{"compound": "clean ZrN(100) surface", "system": "etch step *Zr + *NH2 + HCl(g) → *Zr-Cl + NH3(g) (HCl turning NH2 into NH3; once the site has reacted with 2 HCl), periodic surface cell, 1.36 nm² in area", "method": "r2SCAN+rVV10", "remark": "the saddle covers only a later part of the step", "Bader charge of the reacting N atom at the transition state [e]": -1.40, "Bader charge of the reacting Cl atom at the transition state [e]": -0.41, "Bader charge of the reacting H atom at the transition state [e]": 0.35}
{"compound": "Rh(111) surface, no adsorbates or surface termination groups", "system": "reaction NMe2* → NMe* + CH3* (ligand's decomposition on a metal; following HNMe2 → NMe2* + H), slab model with a 0.99 nm² lateral cell", "method": "r2SCAN+rVV10", "remark": "r2SCAN+rVV10's magnetism here may be an artefact", "Bader charge of the reacting N atom at the transition state [e]": -0.85, "Bader charge of the reacting C atom at the transition state [e]": -0.07}